{"formula": "rhombohedral BrSb2Te", "sg": "No. 166", "xc": "r²SCAN+rVV10", "electron density of states mass [m_e]": 0.13, "effective density of conduction states at 300 K [per cm³]": 1.2e+18, "distance to the next conduction band [eV]": 0.43, "hole mass [m_e]": 0.55, "hole density of states mass [m_e]": 1.0, "effective density of valence states at 300 K [per cm³]": 2.5e+19}
{"formula": "hexagonal Ca-Au compound Ca3Au5", "sg": "No. 189", "xc": "DFT (r2SCAN)", "nearest neighbours (Au–Au) [Å]": 2.86, "nearest neighbours (Ca–Au) [Å]": 3.03}